crystal & case & functional & remark & site energy relative to the O-site mean in charge state +2 [eV] \\
\hline
an O vacancy in amorphous In-Ga-Zn oxide (In:Ga:Zn = 1:4:1) & mean over O sites bonded to 1 In + 1 Ga + 1 Zn & r²SCAN & a learned potential made the glass; not checked against measurements & -0.11 \\